First-principles data

GeSi11 (Fmm2), In substituting for Si (site 6 of 8), 1 in 33
functional: DD-r²SCANH
remark: doubtful
total magnetization of the cell: 0.000 μ_B
largest single-site spin moment (m_max): 0.000 μ_B

Ruddlesden-Popper strontium orthotitanate, substitutional hydrogen impurity at the oxygen site (next to 1 Ti), 1 in 20
functional: r²SCAN+D3(BJ)-ATM
remark: doubtful
total magnetization of the cell: 0.111 μ_B
largest single-site spin moment (m_max): 0.018 μ_B